Computed values

* bare RuAl(110) surface, surface Ru atom (bonded to 6 Al and 4 Ru, and to O of the adsorbate; level with the adsorbate-free surface's top heavy atom) beside intact adsorbed acetic acid, coverage 1.00 per nm²: r2SCAN+rVV10 shortest bond length Ru-Al 2.52 Å, longest bond length Ru-Al 2.67 Å, shortest bond length Ru-Ru 2.90 Å, longest bond length Ru-Ru 3.00 Å, bond length Ru-O (to the adsorbate) 2.25 Å